Within optB88-vdW//rev-vdW-DF2, surface decomposition of CH3NCH2* to CH3NCH* + H* on the Si termination of TiSi2(111) in the C54 phase (remark: not checked against measurements) is found to have a reaction energy with each species adsorbed separately of 0.16 eV.
The reaction [C6H6N]* + Zr(NMe2)4 → NMe2* + [C6H6N]Zr(NMe2)3* (Zr(NMe2)4 = tetrakis(dimethylamido)zirconium) at a full inhibitor layer of aniline (bound by aniline → C6H6N* + ½ H2; 4.5 per nm²), less one molecule per cell, on bare TiN(100) (1.78 nm² cell) was studied in rev-vdW-DF2//r2SCAN+rVV10 (remark: not checked against measurements; a product has no bond to the surface, and might desorb; other bonds change too), where its reaction energy from the separated reactants to the adsorbed products equals 0.24 eV.
Within r2SCAN+rVV10, the reaction Si-H* + MoOCl4 → Si-MoOCl3* + HCl on 4H-SiC(0001) with 1 ML of H (one atop each surface Si) (0.98 nm² supercell) (remark: not checked against measurements; on the hexagonally stacked one of this polytype's two terraces; the product isn't quite the equation's) is found to have a reaction energy between isolated reactants and isolated products of 1.84 eV.
The reaction HfCl4 → HfCl3* + Cl* at a full inhibitor layer of benzotriazole (bound by benzotriazole → C6H4N3* + ½ H2; 4.7 per nm²) on Cu(111) (clean surface) (1.48 nm² supercell) was studied in optB88-vdW//r2SCAN+rVV10 (remark: not checked against measurements), where its reaction energy from the separated reactants to the adsorbed products equals 2.19 eV.
Within r2SCAN+rVV10//rev-vdW-DF2, the reaction Al(C2H5)Cl2* → AlCl2* + C2H5* on Al-terminated RuAl(100) (remark: this method puts whole depositions too far uphill) is found to have a reaction energy with each species adsorbed separately of 0.81 eV.
The reaction O-H* + O-SiMe2(NMe2)* → (O)2SiMe2* + HNMe2 (later ligand exchange; following O-H* + SiMe2(NMe2)2 → O-SiMe2(NMe2)* + HNMe2; the grafted Si is bonded to one O of the surface) on amorphous SiO2 with 4.1 OH per nm² (1.45 nm² cell) was studied in ωB97M-V//r2SCAN+rVV10 with a CCSD(T) cluster correction (remark: not checked against measurements; one patch of a glass that a learned potential made), where its energy change of reaction, final state = separated products equals 0.19 eV, its ΔEr to the adsorbed product state, prior to desorption equals -0.19 eV and its E_des of the gaseous product equals 0.37 eV.
Within optB88-vdW//rev-vdW-DF2, SiFCH3(ads) → CH3(ads) + SiF(ads) on NbSi2(10-12) with Si termination (remark: not checked against measurements) is found to have a reaction energy with each species adsorbed separately of -0.34 eV.
the reaction cyclo[C(C)CCHCHCHCH]* + O* → cyclo[C(C)CCCHCHCH]* + OH* on Ru(10-15) was studied in optB88-vdW//rev-vdW-DF2 (remark: not checked against measurements), where its reaction energy with each species adsorbed separately equals 0.77 eV.